Sc₂InAlN₄ (Pm, monoclinic) (uniaxially strained by +1% along [010]) was studied in DFT (r2SCAN), where its lattice parameter along the a axis equals 5.198 Å, its unit-cell edge length b equals 3.466 Å, its c-axis length equals 5.997 Å, its ρ equals 4.423 g/cm^3, its mean nearest-neighbour distance equals 2.002 Å and its shortest center-to-vertex distance in the N coordination polyhedron equals 1.883 Å.
Experimentally, SnS (Pnma) at ambient pressure has a density of 5.08 g/cm³ (288 to 298 K). Within r2SCAN+rVV10, SnS (Cmc2₁, orthorhombic) (pressure: 4 GPa) is found to have a lattice parameter along the a axis of 3.961 Å, a unit-cell edge length b of 11.06 Å, a c-axis length of 4.076 Å, a ρ of 5.610 g/cm^3, a mean nearest-neighbour distance of 2.582 Å and a shortest center-to-vertex distance in the Sn coordination polyhedron of 2.582 Å.
GaAl₂N₃ (Cc, monoclinic) was studied in DFT (r2SCAN), where its lattice parameter along the a axis equals 5.403 Å, its unit-cell edge length b equals 9.359 Å, its c-axis length equals 5.404 Å, its ρ equals 4.273 g/cm^3, its mean nearest-neighbour distance equals 1.897 Å and its conventional unit cell angle β equals 109.5 deg.
When LiAsO3 (R-3) is measured, a = 4.808, c = 14.21 Å (trigonal). When LiAsO3 (C2/c) is measured, the density is 3.66 g/cm³ (single crystal, pycnometry). ilmenite-type LiAsO3 (R-3) was studied in DFT (r2SCAN), where its lattice parameter along the a axis equals 4.816 Å, its c-axis length equals 14.12 Å, its ρ equals 4.561 g/cm^3 and its mean nearest-neighbour distance equals 1.858 Å.
Within DFT (r2SCAN), Fe2Pd4CuPt (Cmmm) (at 16 GPa) is found to have a lattice parameter along the a axis of 5.352 Å, a unit-cell edge length b of 7.271 Å, a c-axis length of 5.383 Å, a ρ of 12.62 g/cm^3, a mean nearest-neighbour distance of 2.620 Å and a shortest center-to-vertex distance in the Pt coordination polyhedron of 2.643 Å.
ordered Mg₀.₇₅Zn₀.₂₅O (Cmmm, orthorhombic) (biaxially strained by +1.2% in the (001) plane) was studied in DFT (r2SCAN), where its lattice parameter along the a axis equals 6.030 Å, its unit-cell edge length b equals 8.532 Å, its c-axis length equals 2.966 Å, its ρ equals 4.402 g/cm^3, its mean nearest-neighbour distance equals 2.107 Å and its shortest center-to-vertex distance in the Mg coordination polyhedron equals 2.092 Å.
Within hybrid DFT (HSE06), ordered Mg₀.₅Hg₀.₅Te (Pmn2₁, orthorhombic) (pressure: 1 GPa) is found to have a lattice parameter along the a axis of 4.585 Å, a unit-cell edge length b of 9.109 Å, a c-axis length of 6.455 Å, a ρ of 5.915 g/cm^3, a mean nearest-neighbour distance of 2.785 Å and a shortest center-to-vertex distance in the Hg coordination polyhedron of 2.815 Å.
Within DFT (r2SCAN), Ag₂HgGeS₂Te₂ (Fmm2, orthorhombic) is found to have a lattice parameter along the a axis of 8.446 Å, a unit-cell edge length b of 8.780 Å, a c-axis length of 11.95 Å, a ρ of 6.060 g/cm^3 and a mean nearest-neighbour distance of 2.468 Å.
Pd₅Zn (Cmmm, orthorhombic) was studied in DFT (r2SCAN), where its lattice parameter along the a axis equals 3.828 Å, its unit-cell edge length b equals 11.65 Å, its c-axis length equals 3.935 Å, its ρ equals 11.30 g/cm^3 and its mean nearest-neighbour distance equals 2.706 Å.
ordered Sn₀.₂Ge₀.₄Si₀.₄ (Cm, monoclinic) was studied in DFT (r2SCAN), where its lattice parameter along the a axis equals 13.49 Å, its unit-cell edge length b equals 4.057 Å, its c-axis length equals 9.973 Å, its ρ equals 4.466 g/cm^3, its mean nearest-neighbour distance equals 2.444 Å and its conventional unit cell angle β equals 119.3 deg.
Cd₂Sn₃O₈ (C2/m, monoclinic) was studied in DFT (r2SCAN), where its lattice parameter along the a axis equals 10.90 Å, its unit-cell edge length b equals 6.310 Å, its c-axis length equals 5.378 Å, its ρ equals 6.665 g/cm^3, its mean nearest-neighbour distance equals 2.082 Å and its conventional unit cell angle β equals 107.2 deg.
Within r2SCAN+rVV10, SnZr₃STe₇ (P3m1, trigonal) is found to have a lattice parameter along the a axis of 3.976 Å, a c-axis length of 26.71 Å, a ρ of 5.985 g/cm^3, a mean nearest-neighbour distance of 2.857 Å, a shortest center-to-vertex distance in the Sn coordination polyhedron of 2.914 Å and a longest Sn–X distance (X = first-shell neighbor) of 2.915 Å.